At the harmonic phonons in HSE06 (as a correction to r2SCAN's) level, tricalcium tungstate (R$\bar{3}$, rhombohedral) (element: O) shows a per-axis RMS thermal displacement of O atoms at 0 K from HSE06 of 0.056 Å and a per-axis RMS thermal displacement of O atoms at 298 K from HSE06 of 0.082 Å.
According to harmonic phonons in HSE06 (as a correction to r2SCAN's), Ga$_2$Si$_2$O$_7$ (C2/c, monoclinic) (element: O) has a per-axis RMS thermal displacement of O atoms at 0 K from HSE06 of 0.055 Å and a per-axis RMS thermal displacement of O atoms at 298 K from HSE06 of 0.083 Å.